Calculated properties

| formula | system | theory | remark | result |
|---|---|---|---|---|
| reaction Ru(dmbd)(CO)2* → Ru(dmbd)(CO)* + CO* on Ru(0001) | dmbd: 2,3-dimethylbutadiene | r2SCAN+rVV10//rev-vdW-DF2 | the same calculation in rev-vdW-DF2 missed its lab check | activation energy from the adsorbed reactant 0.50 eV |
| the reaction MoOBr4* → MoBr4* + O* on Mo(321) | - | r2SCAN+rVV10//rev-vdW-DF2 | the same calculation in rev-vdW-DF2 missed its lab check; only an estimate, as no saddle converged; further bonds break past the saddle | activation energy from the adsorbed reactant 0.31 eV; Ea,app (from the gas-phase reactant) -7.03 eV |